{"formula": "beta-Ga2O3", "sg": "No. 12", "case": "W_{Ga}, charge +1, spin 1, on the Ga site with 6 O at a mean 2.00 Å, about C1 symmetry, nucleus: W with 6 O at 1.95 to 2.11 Å, part of the defect and with the most spin", "xc": "HSE", "remark": "transition-metal guests' couplings missed their lab check; much of the isotropic part may be the PAW potential's error; the PAW potential made test molecules' isotropic parts too large; the orbital term is left out, and may be large; the isotropic part lacks core polarization; in a test radical the isotropic part was over 25% off the all-electron value", "tungsten-183 isotropic HFCC [MHz]": -152}
{"formula": "monoclinic HfO2", "case": "(S_{O} + W_{Hf}) complex, charge -1, spin 3/2, on the O site with 3 Hf at a mean 2.08 Å, about C1 symmetry, nucleus: W with 5 O at 2.02 to 2.20 Å and 1 S at 2.29 Å, part of the defect and with the most spin", "xc": "DD-PBE0 on HSE06 geometries", "remark": "transition-metal guests' couplings missed their lab check; much of the isotropic part may be the PAW potential's error; the PAW potential made test molecules' isotropic parts too large; the orbital term is left out, and may be large; the isotropic part lacks core polarization", "tungsten-183 isotropic HFCC [MHz]": -152}